1. tetragonal CaMg<sub>14</sub>Zr [No. 123], neutral vacancy on the Mg sublattice (site 2 of 5), 32-atom supercell: hybrid DFT (HSE06) DOS near E<sub>F</sub> (about ±0.4 eV) 0.499 states/eV per atom
2. trigonal Ti<sub>5</sub>NbC<sub>3</sub>N<sub>3</sub> [No. 156], neutral Ti-on-Nb antisite, 48-atom supercell: r2SCAN+D3(BJ) DOS near E<sub>F</sub> (about ±0.4 eV) 0.325 states/eV per atom
3. FeIr6Pt [P4/mmm], neutral Ir vacancy (next to 2 Fe, 8 Ir and 2 Pt), 32-atom cell: DFT (PBEsol) DOS near E<sub>F</sub> (about ±0.4 eV) 1.156 states/eV per atom, spin polarisation of the electronic states near the Fermi level 11.83 %, largest single-site spin moment (m<sub>max</sub>) 2.192 Bohr magnetons
4. tetragonal ZrPt<sub>6</sub>Cu [No. 123]: hybrid DFT (HSE06) DOS near E<sub>F</sub> (about ±0.4 eV) 0.608 states/eV per atom
5. trigonal TaPt<sub>3</sub>Se<sub>8</sub> [No. 164], S-for-Se substitution (site 2 of 4), site fraction 1/24: DFT (r2SCAN) DOS near E<sub>F</sub> (about ±0.4 eV) 0.222 states/eV per atom
6. triclinic In<sub>3</sub>GaNAs<sub>3</sub> [No. 1], Si-for-Ga substitution, site fraction 1/4: DFT (r2SCAN) DOS near E<sub>F</sub> (about ±0.4 eV) 0.097 states/eV per atom
7. cubic Ba<sub>3</sub>Ta<sub>4</sub>O<sub>12</sub> [No. 229], Nb-for-Ta substitution, site fraction 1/8: optB88-vdW DOS near E<sub>F</sub> (about ±0.4 eV) 0.179 states/eV per atom
8. PtCuTe4 [P2/m]: hybrid DFT (HSE06) DOS near E<sub>F</sub> (about ±0.4 eV) 0.411 states/eV per atom
9. HfTiSe3Te [P21/m], Sb substituting for Ti, 1 in 4: rVV10 (remark: doubtful: the average over energy may be far from the value at the Fermi level itself, and can even change the other way) DOS near E<sub>F</sub> (about ±0.4 eV) 0.282 states/eV per atom
10. orthorhombic SrFe<sub>2</sub>ZrO<sub>6</sub> [No. 31]: optPBE-vdW (remark: not the ground state) DOS near E<sub>F</sub> (about ±0.4 eV) 0.600 states/eV per atom, spin polarisation of the electronic states near the Fermi level -61.27 %, largest single-site spin moment (m<sub>max</sub>) 2.607 Bohr magnetons
11. trigonal Zr<sub>5</sub>TiN<sub>6</sub> [No. 164], neutral vacancy on the N sublattice (site 1 of 3), 36-atom supercell: mBEEF DOS near E<sub>F</sub> (about ±0.4 eV) 0.357 states/eV per atom
12. rock-salt TiC [Fm-3m]: WC DOS near E<sub>F</sub> (about ±0.4 eV) 0.153 states/eV per atom